| Compound | Symmetry | Theory | Result |
|---|---|---|---|
| Al₄Si₄C₇ | R-3m, rhombohedral | hybrid DFT (HSE06) | volume 10.8 Å³ per atom |
| MgCd3Se4 | P-43m | r2SCAN+rVV10 | bulk modulus 53 GPa |